manganese thiogallate (MnGa2S4) (space group I-4) by DFT-r2SCAN -> density ρ 3.50 g/cm3, energy above the convex hull of competing phases -17 meV per atom, E_coh 3.88 eV/atom [observed: MnGa2S4 (α, C2/c): density 3.6 g/cm³ (X-ray density)]
YHf4N6 (yttrium hafnium nitride) (space group Cmcm) by DFT-r2SCAN -> rigidity modulus 140 GPa, modulus of elasticity in tension 349 GPa
alpha-quartz BeF2 (space group P3121), (11-22) surface by r2SCAN+rVV10 -> specific surface energy 0.90 J/m²
Ti-In compound TiIn (space group P4/mmm), (101) slab by the study of a molecule's splitting in DFT (r2SCAN, on a path from the gas that only a learned potential relaxed) (remark: on (101)) -> r2SCAN H2O(g) dissociative chemisorption barrier 0.00 eV
Ti5Sn2N3 (titanium tin nitride) (space group R-3m), (01-18) slab by DFT-r2SCAN -> specific surface energy 1.26 J/m²
Rb2MgSnTe4 (rubidium magnesium tin telluride) (space group I-42m), gap: HSE06, wavelength: 589, thickness: 500 by r2SCAN with independent particles and HSE06's gap, at long wavelengths -> independent-particle refractive index in the long-wavelength limit 2.43, long-wavelength birefringence in the independent-particle approximation 0.222
Ba6PtTi5O18 (space group P3m1) by an optimally tuned hybrid (PBE-based, with a spin-orbit correction) -> calculated E_g,dir − E_g,fund (OT hybrid functional) 0.16 eV
YInSe2 (yttrium indium selenide) (space group R-3m) by DFT-r2SCAN -> density ρ 5.25 g/cm3, energy above the convex hull of competing phases 37 meV per atom, E_coh 4.40 eV/atom
HgIn4Te3 (space group P2/c) by r2SCAN+rVV10 -> E_f -0.29 eV/atom
BaSe3 (space group P-421m) by r2SCAN+rVV10 -> density ρ 5.49 g/cm3, energy above the convex hull of competing phases -42 meV per atom, E_coh 3.84 eV/atom [observed: density 5.52 g/cm³ (BaS3 type, X-ray powder diffraction)]
ScIr2O6 (scandium iridium oxide) (space group P-31m), neutral vacancy on the O sublattice (V_O) by DFT-r2SCAN -> net moment change per monovacancy (ΔM_vac) 0.38 μB
CaAg6Ga2 (space group P4/mmm) by DFT-r2SCAN -> density ρ 8.05 g/cm3, energy above the convex hull of competing phases 33 meV per atom, E_coh 2.94 eV/atom, N(E_F) 0.33 per eV per atom
TaGe (space group Pnma), (110) surface by DFT-r2SCAN (remark: perhaps lowered by a distortion) -> specific surface energy 1.59 J/m²
MgGa2SnN4 (space group I-42m) by r2SCAN+rVV10 -> rigidity modulus 83 GPa, modulus of elasticity in tension 214 GPa
ZrTi5C6 (zirconium titanium carbide) (space group C2/m), neutral vacancy on the C sublattice (V_C) by DFT-r2SCAN -> net moment change per monovacancy (ΔM_vac) 0.00 μB
Co9Ge4B2 (space group I-42m), Ne at an interstitial site (Ne_i) by DFT-r2SCAN (remark: with the framework broken) -> single-atom neon binding energy in the host -5.20 eV
YCo3B2 (space group P6/mmm), (11-22) surface, no spin by RPBE -> vacuum work function 3.69 eV
Sc-Zr-Mn-Ni compound ScZrMnNi3 (space group R3m), (21-31) slab by DFT-r2SCAN -> specific surface energy 2.07 J/m²
ordered Hf0.0625Ti0.9375N (space group Im-3m) by DFT-r2SCAN -> incompressibility 291 GPa
Ba-Ca-Bi compound BaCaBi (space group I4/mmm) by r2SCAN+rVV10 -> incompressibility 30 GPa
Ti4AlGe7 (titanium aluminum germanide) (space group I-4m2), (112) slab by DFT-PBEsol -> specific surface energy 1.52 J/m²
silver tantalate (AgTaO3) (space group R-3c) by evGW0 from r2SCAN -> E_g^dir (evGW₀) 4.09 eV
cadmium cyanamide (CdCN2) (space group R-3m) by HSE06+D3 -> calculated minimum direct energy gap 3.77 eV, calculated band gap with SOC 3.67 eV, density ρ 4.87 g/cm3, energy above the convex hull of competing phases 94 meV per atom
Cu2SiTeSe2 (space group Imm2) by DFT-r2SCAN -> rigidity modulus 31 GPa, modulus of elasticity in tension 80 GPa
carlfriesite (CaTe3O8) by DFT-HSE06 -> calculated band gap 3.70 eV
RuIr2Si2 (ruthenium iridium silicide) (space group P-3m1), (0001) slab by DFT-r2SCAN -> specific surface energy 2.22 J/m²
InGe7F32 (space group I-43m) by optB86b-vdW -> density ρ 3.24 g/cm3, energy above the convex hull of competing phases 65 meV per atom, N(E_F) 0.54 per eV per atom
FeZr24W7N48 (iron zirconium tungsten nitride) (space group Cm) by DFT-r2SCAN -> calculated band gap 1.17 eV
Y-Pd-Au compound Y15PdAu16 (space group Fm-3m), (331) slab by DFT-r2SCAN -> specific surface energy 1.07 J/m²
Rh-In-Sn compound Rh2InSn2 (space group Pmmn), no spin by DFT-r2SCAN -> density ρ 9.53 g/cm3, E_coh 4.36 eV/atom, N(E_F) 0.419 per eV per atom
Zr3Ta2C5 (space group R-3m), interstitial B by DFT-r2SCAN -> single-atom boron binding energy in the host -2.62 eV, volume change on inserting one B atom 8.3 Å3, change in total magnetic moment of the cell on adding one B atom 0.00 μB
Zr-Co-Ga compound Zr2Co2Ga (space group Immm) by DFT-r2SCAN -> net spin moment 0.31 μB/atom